When Ga4PAs3 in R3m (-4.5% uniaxial strain along [0001], other dimensions held) is calculated with PW91, the hole mass (harmonic mean over directions) is 0.136 m_e. When MgV2O6 in C2/m is calculated with PBE, the hole mass (harmonic mean over directions) is 3.744 m_e. We ran PBEsol on La<sub>5</sub>ScO<sub>9</sub> in No. 8 (remark: doubtful) and found that its hole mass (harmonic mean over directions) is 3.559 m_e. When Zn3CdF8 in Pm-3m is calculated with PBEsol, the hole mass (harmonic mean over directions) is 2.331 m_e. When YScAl<sub>2</sub>O<sub>6</sub> in No. 164 is calculated with PBE, the hole mass (harmonic mean over directions) is 1.198 m_e. We ran r2SCAN on Cs<sub>2</sub>HgS<sub>2</sub> in No. 55 and found that its hole mass (harmonic mean over directions) is 2.983 m_e. When ordered LiTa<sub>0.5</sub>Nb<sub>0.5</sub>O<sub>3</sub> in No. 83 is calculated with PBEsol, the hole mass (harmonic mean over directions) is 1.771 m_e. When GaAlO<sub>3</sub> in No. 31 (+1% biaxial strain in the (001) plane) is calculated with PBEsol (remark: doubtful), the hole mass (harmonic mean over directions) is 2.519 m_e.